[r2SCAN] tetragonal SrLa3Co8P8 (strontium lanthanum cobalt phosphide) (P4/mmm): atomic volume = 16.1 A^3/atom
[r2SCAN] rhombohedral SrPtF6 (strontium platinum fluoride) (R-3): atomic volume = 15.7 A^3/atom
[r2SCAN] FeRh2Ir (I4/mmm): nearest-neighbour bond length d(Fe–Ir) = 2.67 Å, Rh–Rh nearest-neighbor distance = 2.67 Å
[r²SCAN+U] monoclinic Sr6Ca2Mn5Fe3O24 (P2): net spin moment = 0.38 μB per atom